LAK on r2SCAN geometries gives an O atom (bonded to 3 In; 2.34 Å from the defect) at interstitial H (charge -1; as H on metal; nearest metals Ga at 1.7 Å, In at 2.1 Å, In at 2.1 Å, In at 2.9 Å and Ga at 3.2 Å) in amorphous In-Ga-Zn-O (In:Ga:Zn = 3:2:1) (remark: such values missed their lab check; a learned potential made the glass; usually not the lowest form at this charge) a quadrupole coupling C_Q of ¹⁷O of 4.32 MHz.

r2SCAN gives the C vacancy next to a substitutional P impurity at the C site (V_{C}–P_{C}) in 4H-SiC in #186 (first defect on the hexagonal (h) and second on the cubic (k) C site, net magnetic moment 0 μB when the charge is +1 and 1 μB when it is 0) (remark: one charge is never the lowest (negative U); such values missed their lab check) a relaxation energy (charge +1, from the geometry of charge 0) of 0.65 eV, a Huang Rhys factor (charge +1, from the geometry of charge 0) of 17, an effective phonon energy (charge +1, along the +1/0 configuration coordinate) of 34 meV, a relaxation energy (charge 0, from the geometry of charge +1) of 0.52 eV, a Huang Rhys factor (charge 0, from the geometry of charge +1) of 16 and an effective phonon energy (charge 0, along the +1/0 configuration coordinate) of 28 meV.

RPBE on rescaled r2SCAN geometries gives a free-standing wire, 1.06 nm across and running along [100], of Os2Al3 in #139 (20-atom Al12Os8 repeat unit) (remark: this method missed its lab check on elements' work functions) a work function of 4.16 eV.

r2SCAN+rVV10//rev-vdW-DF2 gives the reaction AlCl3* → AlCl2* + Cl* on Al-terminated θ-CuAl2(001) precovered with 2.2 hfac per nm² (1.83 nm² cell, hfac: hexafluoroacetylacetonate) (remark: the same calculation in rev-vdW-DF2 missed its lab check on clean surfaces' barriers; the layer rearranges into a lower form than its reference; the surface itself rearranges; counts from the reactant's rearranged layer; the search may have missed a lower arrangement of the layer) an activation barrier from the adsorbed reactant of 0.55 eV.